At the HSE06 level, InAl2B2N5 in Imm2 (-1.5% uniaxial strain along [001]) shows a longest N–X distance (X = first-shell neighbor) of 2.088 Å and a ⟨ε⊥⟩ of 0.483 %.
According to PBEsol+D3(BJ), Ca2Al2Se5 in P-3m1, #164 ((0001) biaxial strain, ε = +1.5%) (remark: without LO-TO splitting) has a highest phonon wavenumber at q = 0 (without LO–TO splitting) of 465 cm^-1.
According to PBEsol, CdSnSeO6 in P312, #149 has an effective mass of electrons of 0.22 m_0.
At the PBEsol level, HfZr4MoN6 in P3m1 shows a formation energy of -1.58 eV/atom.
According to r2SCAN, scandium(III) telluride (Sc2Te3) in P2_1/m, #11 has a formation energy of -1.44 eV/atom.
At the r2SCAN level, L12 TaIr3 in Pm-3m (at 2 GPa) shows a lowest zone-centre optic mode frequency (negative when imaginary) of 128.1 cm^-1.
According to HSE12s, Ca2La4CoNi3 in Cm, #8 has a density of states N(E) averaged over approximately EF ± 0.2 eV of 0.736 states/eV per atom.
According to r2SCAN, Cs2K2Mg4Bi3Sb in I4mm, #107 has a formation energy of -0.65 eV/atom.
At the PET-OMAD-S (machine-learned potential) level, V6CN2 in P312, #149 shows a bulk modulus B of 256 GPa.
According to LDA, TaTi2CN2 in Cm, #8 has a density of states N(E) averaged over approximately EF ± 0.2 eV of 0.866 states/eV per atom and a highest spin moment of any atom of 0.000 Bohr magnetons.
At the PET-OMat-S (machine-learned potential) level, MgHgS2 in P-4m2, #115 (1 GPa) shows a cell volume per atom of 24.5 Å^3/atom.
According to r2SCAN, CdHgZn5Te7 in R3m, #160 has an effective mass of electrons of 0.09 m_0.